[PET-OMAD-S (machine-learned potential)] Ga6AsSb5 [No. 146]: volume = 27.4 Å^3/atom
[r2SCAN] Ni5GaAs [No. 123], with the lattice vectors of Ni5MgAs: DOS within ~0.2 eV of E_F = 0.253 states/eV per atom
[HSE06] La2Li3AlGe4 [No. 115]: DOS within ~0.2 eV of E_F = 0.073 states/eV per atom
[MACE-MPA-0 (machine-learned potential)] Nd2InNO3 [No. 107]: minimum optical phonon frequency ω_min at the Γ point (imaginary modes negative) = 45.37 cm-1